Compound  Symmetry  System  Functional  Remark  Result  measured
Ir2PdS4  P21/c, No. 14  -  r2SCAN+rVV10  -  magnetic moment 0.00 μ_B/atom  -
NaCuMnSe2  P3m1  -  r2SCAN meta-GGA  -  volume 20.8 Å³/atom  -
Ga2RuTi3Ge3  P63/mcm, No. 193  -  r2SCAN meta-GGA  -  E_f -0.28 eV per atom  -
PKU-5 (Al4B6O15)  -  -  GW (G0W0 from r2SCAN)  -  calculated Eg 9.35 eV  -
Mn2TiC2  P-3m1, No. 164  -  r2SCAN meta-GGA  -  max. atomic moment 1.96 μB; magnetic polarization J 0.91 T; modulus of the electron spin polarization P(EF) 55 %; energy of the lowest non-ferromagnetic order relative to the ferromagnetic state 8 meV per magnetic atom  -
Li2Sc3Cr3O18C4  P-1, No. 2  -  HSE06 hybrid DFT  -  calculated lowest direct bandgap 4.54 eV; D_calc 3.40 g cm⁻³; formation energy with respect to competing phases 27 meV/atom  -
NbTi3O8  P2/m, No. 10  -  r2SCAN meta-GGA  -  incompressibility 222 GPa  -
Cu2Nb  P6/mmm, No. 191  no spin  r2SCAN meta-GGA  -  E_f -0.02 eV per atom  -
SnLa2O5  P-3m1, No. 164  -  r2SCAN+rVV10  -  D_calc 6.55 g cm⁻³; formation energy with respect to competing phases 130 meV/atom; E_coh 6.29 eV per atom  -
Mn4ZnO5  P63mc, No. 186  -  r2SCAN+U  -  D_calc 4.66 g cm⁻³; formation energy with respect to competing phases 11 meV/atom  -
Fe3Bi  P63/mmc  -  r2SCAN meta-GGA  -  anisotropy field μ0H_A (self-consistent r2SCAN) 2.3 T; magnetic hardness parameter κ (self-consistent r2SCAN) 0.88; (BH)max upper limit (r2SCAN, self-consistent) 457 kJ/m³; magnetization μ_0M (r2SCAN) 1.51 T  -
MoTe  P63/m, No. 176  -  r2SCAN+rVV10  -  E_f -0.25 eV per atom  -
Nb2ZrO5  P21/c, No. 14  -  r2SCAN+rVV10  -  D_calc 6.60 g cm⁻³; formation energy with respect to competing phases 8 meV/atom; E_coh 7.27 eV per atom; DOS at EF 0.12 per eV per atom  -
W9Zr5B9  Cmcm, No. 63  no spin  r2SCAN meta-GGA  -  volume 12.7 Å³/atom  -
PtMn6Si  P-6m2, No. 187  -  r2SCAN meta-GGA  -  volume 14.3 Å³/atom  -
Re2WIrCu2S8(211) slab  I-42m, No. 121  -  r2SCAN meta-GGA  perhaps lowered by a distortion  specific surface energy 1.06 J m⁻²  -
GaBiO3(100) slab  Pnma, No. 62  -  r2SCAN meta-GGA  -  specific surface energy 0.89 J m⁻²  -
Ti2CoSe4  C2/m, No. 12  -  DFT (PBEsol)  -  modulus of rigidity 59 GPa; modulus of elasticity 144 GPa  -
TlFeO4C  Pca21, No. 29  -  r2SCAN+U  -  calculated lowest direct bandgap 2.24 eV  -
Mo2HfO6  P21/c, No. 14  -  r2SCAN meta-GGA  -  volume 11.5 Å³/atom  -
ZnHgF4  P2/c, No. 13  -  r2SCAN meta-GGA  -  E_f -2.08 eV per atom  -
SnIn4Fe6MnO18  P312, No. 149  double counting: following, kelvin: 600  PBEsol+DMFT at 600 K  -  proportion of states on the magnetic ions at the poorer edge of the DMFT band gap, defined as 0 if the gap is absent or set by a broad band 0.00 %  -
Ge3N4  I-43d, No. 220  -  r2SCAN meta-GGA  -  D_calc 5.77 g cm⁻³; E_coh 4.50 eV per atom  Ge3N4 (hexagonal): density = 5.25 g/cm³ (powder, 298 K)
CoPSe  P213, No. 198  -  r2SCAN meta-GGA  -  volume 14.5 Å³/atom  -